Computed values

A recoiling O atom in SiO2 (α-quartz structure, bonded to 2 Si, 180-atom cell at 0 K, kicked along [0.45 0.55 -1 -0.62], 48° from pointing at a bonded neighbour, on a line that passes 0.6 Å from the O atom 4.5 Å ahead, one trajectory after a recoil of 22.6 eV) was studied in r2SCAN molecular dynamics, where its number of vacant O sites left equals 1, its number of vacant Si sites left equals 0.00, its number of atoms left out of place (interstitial, shifted or on another element's site) equals 2, its number of atoms that took a like atom's site equals 1 and its final distance of the struck atom from its site equals 4.7 Å.